Calculated properties

* Gd3Lu5O12 in P1: DFT-r2SCAN Gd 5d orbital occupancy per atom 1.2, normalized first moment of the occupied Gd 5d projected density of states about the VBM -2.44 eV, Gd 4f orbital occupancy per atom 7.1, normalized first moment of the occupied Gd 4f projected density of states about the VBM -2.01 eV, Lu 5d orbital occupancy per atom 1.2, normalized first moment of the occupied Lu 5d projected density of states about the VBM -2.46 eV
* TlBi2ScO6 in R3: DFT-r2SCAN Bi 6p orbital occupancy per atom 1.3, normalized first moment of the occupied Bi 6p projected density of states about the VBM -3.35 eV, Sc 3d orbital occupancy per atom 1.2, normalized first moment of the occupied Sc 3d projected density of states about the VBM -2.59 eV, O 2p orbital occupancy per atom 5.0, normalized first moment of the occupied O 2p projected density of states about the VBM -2.26 eV
* Cu2Al in P-3m1: DFT-r2SCAN Cu 3d orbital occupancy per atom 9.7, Cu 3d-band center vs. EF (occupied states) -3.79 eV, Al 3p orbital occupancy per atom 2.8, Al 3p-band center vs. EF (occupied states) -4.25 eV
* Hf2ON2 in P1: DFT-r2SCAN Hf 5d orbital occupancy per atom 1.9, normalized first moment of the occupied Hf 5d projected density of states about the VBM -3.45 eV, O 2p orbital occupancy per atom 5.0, normalized first moment of the occupied O 2p projected density of states about the VBM -4.14 eV, N 2p orbital occupancy per atom 4.2, normalized first moment of the occupied N 2p projected density of states about the VBM -2.33 eV
* Rh2PtSb in Immm: DFT-r2SCAN Rh 4d orbital occupancy per atom 8.4, Rh 4d-band center vs. EF (occupied states) -2.62 eV, Pt 5d orbital occupancy per atom 9.1, Pt 5d-band center vs. EF (occupied states) -3.33 eV, Sb 5s orbital occupancy per atom 1.5, Sb 5s-band center vs. EF (occupied states) -10.90 eV
* C14H14MoO6 in P-1: r2SCAN+rVV10 O 2p orbital occupancy per atom 4.4, normalized first moment of the occupied O 2p projected density of states about the VBM -5.00 eV
* Ti2Br3Cl3 in Pm: r2SCAN+U+rVV10 Ti 3d orbital occupancy per atom 2.5, normalized first moment of the occupied Ti 3d projected density of states about the VBM -2.59 eV, Br 4p orbital occupancy per atom 5.3, normalized first moment of the occupied Br 4p projected density of states about the VBM -2.63 eV, Cl 3p orbital occupancy per atom 5.4, normalized first moment of the occupied Cl 3p projected density of states about the VBM -3.43 eV
* Sr2Ir3CuGe4 in P-4m2: DFT-r2SCAN Ge 4p orbital occupancy per atom 3.0, Ge 4p-band center vs. EF (occupied states) -3.66 eV
* beta-NaLiSO4 in P31c: DFT-r2SCAN S 3p orbital occupancy per atom 1.2, normalized first moment of the occupied S 3p projected density of states about the VBM -5.82 eV, O 2p orbital occupancy per atom 5.0, normalized first moment of the occupied O 2p projected density of states about the VBM -2.52 eV
* Ta3NbSn in C2/c: DFT-r2SCAN Ta 5d orbital occupancy per atom 4.0, Ta 5d-band center vs. EF (occupied states) -1.78 eV, Nb 4d orbital occupancy per atom 4.4, Nb 4d-band center vs. EF (occupied states) -1.79 eV, Sn 5s orbital occupancy per atom 1.2, Sn 5s-band center vs. EF (occupied states) -8.41 eV
* NbNiRuRh in Pmmm: DFT-r2SCAN Rh 4d orbital occupancy per atom 8.2, Rh 4d-band center vs. EF (occupied states) -3.20 eV
* filled skutterudite ThOs4As12: DFT-r2SCAN Th 6d orbital occupancy per atom 2.5, Th 5f orbital occupancy per atom 0.7, normalized first moment of the occupied Th 5f projected density of states about the VBM -1.92 eV, Os 5d orbital occupancy per atom 7.1, normalized first moment of the occupied Os 5d projected density of states about the VBM -2.77 eV, As 4s orbital occupancy per atom 1.6